First-principles data

With r²SCAN, we obtain for tetragonal MnFe₃Co₂SnSi (No. 115) (remark: doubtful: it includes the strain energy of another functional's geometry) an energy of mixing from Mn4Co2SnSi and Fe4Co2SnSi in the P-4m2 structure of -3.457 meV/atom.